First-principles data

compound, system, method, remark, log10(R_W(110)/R_SiO2) for uptake at 150 °C, log10(R_W(110)/R_SiO2) for uptake at 250 °C
bare W(110) versus amorphous SiO2 with 4.1 OH per nm², "initial uptake of Hf(NO3)4 after the inhibitor bis(dimethylamino)dimethylsilane (100 Pa; a layer with a one-molecule gap in each cell wherever it stays), precursor at 10 Pa", transition-state theory on rev-vdW-DF2//r2SCAN+rVV10 (no better than guessing on published processes), "this method missed its lab check on sticking probabilities; first steps on ideal surfaces, not a film's selectivity; one patch of a glass that a learned potential made; the slab has a lower form; this approach missed its lab check on selectivity; uptake on SiO2 may be too high; uptake on W(110) may be too high", 3.5, 3.9